sinoite (Si2N2O), Zn substitutional on Si (ZnSi), charge +1, spin 3/2, about C1 symmetry, nucleus: O with 1 Si at 1.58 Å and 1 Zn at 1.81 Å, 2.97 Å from the atom with the most spin by HSE06 (remark: not fully relaxed) → ¹⁷O principal hyperfine coupling constant (smallest in magnitude) -0.95 MHz, oxygen-17 hyperfine interaction tensor eigenvalue with the middle absolute value -1.85 MHz, largest-magnitude principal value of the ¹⁷O hyperfine tensor -10.3 MHz, A_iso^core(¹⁷O) 2.67 MHz
ordered Hf0.5Zr0.5O2 (Pc), La substitutional on Zr (LaZr), polar orthorhombic phase, Hf and Zr in alternate (001) planes, charge +1, spin 1, about C1 symmetry, nucleus: O with 1 O at 2.08 Å, 2 Hf at 2.20 to 2.31 Å and 2 Zr at 2.22 to 2.27 Å, 6.4 Å from the atom with the most spin by HSE06 (remark: a lower, rearranged state exists; the defect's images may have set the spin's place) → ¹⁷O principal hyperfine coupling constant (smallest in magnitude) -3.44 MHz, oxygen-17 hyperfine interaction tensor eigenvalue with the middle absolute value -3.69 MHz, largest-magnitude principal value of the ¹⁷O hyperfine tensor -99.8 MHz, A_iso^core(¹⁷O) 27.5 MHz
hafnon (HfSiO4), N substitutional on O (NO), charge +3, spin 1, about C1 symmetry, nucleus: O with 1 Si at 1.63 Å and 2 Hf at 2.15 to 2.22 Å, 2.92 Å from the atom with the most spin by HSE06 (remark: this charge is never the stable one; a lower, rearranged state exists) → ¹⁷O principal hyperfine coupling constant (smallest in magnitude) -0.61 MHz, oxygen-17 hyperfine interaction tensor eigenvalue with the middle absolute value -0.71 MHz, largest-magnitude principal value of the ¹⁷O hyperfine tensor -5.11 MHz, A_iso^core(¹⁷O) 0.97 MHz
ZnGaInO4 (P2/m), Li-N pair (LiZn–NO), Ga and Zn ordered in rows, charge -1, spin 1/2, on the O site with 2 Ga and 2 Zn at a mean 2.03 Å, about Cs symmetry, nucleus: O with 1 Ga at 2.00 Å and 3 In at 2.19 to 2.21 Å, 2.79 Å from the atom with the most spin, mean of 2 alike by HSE06 → ¹⁷O principal hyperfine coupling constant (smallest in magnitude) -3.70 MHz, oxygen-17 hyperfine interaction tensor eigenvalue with the middle absolute value -3.94 MHz, largest-magnitude principal value of the ¹⁷O hyperfine tensor -16.3 MHz, A_iso^core(¹⁷O) 3.11 MHz